Computed values

With r2SCAN, we obtain for hexagonal AgAl₂AuO₄ in P6̄m2 a formation energy of -2.13 eV per atom.
With r2SCAN+rVV10, we obtain for triclinic Bi₂CaF₁₂ in P1̄ a formation energy of -2.48 eV per atom.
Calculations on orthorhombic BaGaLaO₄ in P2₁2₁2₁ with r2SCAN yield a formation energy of -2.99 eV per atom.
With r2SCAN, we obtain for triclinic FeN₂Sr₂ in P1̄ a formation energy of -0.74 eV per atom.
With r2SCAN+U, we obtain for monoclinic MgNiO₆Si₂ in C2/c a formation energy of -2.76 eV per atom.
With r2SCAN, we obtain for rhombohedral silver(I) orthoborate in R3̄c a formation energy of -1.03 eV per atom.
With r2SCAN+rVV10, we obtain for orthorhombic Ba₂InLaS₅ in Cmc2₁ a formation energy of -2.05 eV per atom.
With r2SCAN, we obtain for Na2Al(OH)4Cl in P4/nmm a formation energy of -1.82 eV per atom.
Calculations on Sr2FeCrAsO3 in P4/nmm with r2SCAN yield a formation energy of -2.15 eV per atom.
Calculations on cubic BaPPt in P2₁3 with r2SCAN yield a formation energy of -1.26 eV per atom.
With r2SCAN+U, we obtain for trigonal O₉Ti₂V₄ in P3̄c1 a formation energy of -2.79 eV per atom.
With r2SCAN, we obtain for SrAgInF6 in P42nm a formation energy of -2.88 eV per atom.
Calculations on La3TiO6 in Cmc21 with r2SCAN+U yield a formation energy of -3.60 eV per atom.
With r2SCAN, we obtain for tetragonal CNZr₂ in P4/mmm a formation energy of -1.52 eV per atom.
With r2SCAN+rVV10, we obtain for rhombohedral ordered BaSe₀.₇₅S₀.₂₅ in R3̄m a formation energy of -2.40 eV per atom.
With r2SCAN+U, we obtain for Li2VSiO5 in P4/nmm a formation energy of -2.72 eV per atom.